* C4OS5 (Pc): rVV10 hole eff. mass (directional harmonic avg.) 1.911 m_e
* CrAs2 (chromium diarsenide) (P-6m2): vdW-DF (remark: without LO-TO splitting) highest Γ-point phonon frequency 295 1/cm
* BeGeN2 (I-42d): MACE-MPA-0 (machine-learned potential) modulus of rigidity (Hill average) 143.9 GPa, aggregate Young's modulus Y (VRH) 347.6 GPa, elastic modulus C11 313.3 GPa, elastic modulus C12 138.1 GPa, elastic modulus C13 141.1 GPa, elastic modulus C33 313.5 GPa
* barium strontium oxide BaSr2O3 (Immm), Immm configuration: HSE06 lattice parameter along the a axis 3.721 angstrom, unit cell dimension b 5.293 angstrom, lattice parameter c 11.25 angstrom, mass density 5.406 g cm⁻³, average nearest-neighbor distance ⟨dNN⟩ 2.574 angstrom
* lead magnesium sulfide PbMg5S6 (P3m1): PET-OMat-S (machine-learned potential) E_f -1.22 eV per atom
* Ca-Au-Ga compound CaAu5Ga2 (Immm): r²SCAN DOS near EF (about ±0.2 eV) 0.360 states/eV per atom
* HfCoNiSi3 (R3m): r²SCAN-L (remark: doubtful: it includes the strain energy of another functional's geometry) E_f -0.42 eV per atom
* HfO2 (Pbcn): MS-PBEl electron effective mass 0.99 m_e